## monoclinic Ba4Ga8PSe15 (P2, #3)
HSE06 hybrid DFT results
lattice parameter a: 6.311 Å
length of lattice vector b: 23.00 Å
c: 6.479 Å

## monoclinic HfS6Se2Sn3 (Pm, #6)
r²SCAN+D3(BJ) results
lattice parameter a: 6.428 Å
length of lattice vector b: 3.687 Å
c: 12.13 Å

## trigonal RuTa2 (P-3m1, #164), Pt on the Ru site, sublattice concentration 1/12
r2SCAN meta-GGA results
lattice parameter a: 4.528 Å
c: 5.528 Å
⟨d⟩ from the doped site to its 8 NNs: 2.809 Å
atomic volume change ΔΩ/Ω_0: 0.323 %

## TaNbCu2Al2 (Amm2)
r2SCAN meta-GGA results
lattice parameter a: 8.041 Å
length of lattice vector b: 5.047 Å
c: 8.541 Å